Computed values

[RPBE + a wind-force scattering model] Ru (P6₃/mmc), hop of a single Ti impurity into an adjacent Ru vacancy, d = 2.64 Å, Δ(x, y, z) = (0.33, 0.67, 0.5) in fractional coordinates (remark: the same calculation in r2SCAN missed its lab check; its sign is often wrong in transition metals): electron-wind coefficient K, the wind's effective charge times the resistivity (negative if pushed along the electron flow) (current along the jump) = 83 μΩ cm
[PBEsol + a wind-force scattering model] Pt₂Si (I4/mmm), jump of one matrix platinum atom into an adjacent vacant platinum site, d = 2.98 Å, Δ(x, y, z) = (0, 0, -0.5) in fractional coordinates (remark: the same calculation in r2SCAN missed its lab check; the scattering model may not suit this case; the calculated sign isn't robust; its sign is often wrong in transition metals; the jump passes through an intermediate minimum): electron-wind coefficient K, the wind's effective charge times the resistivity (negative if pushed along the electron flow) (current along the jump) = 12 μΩ cm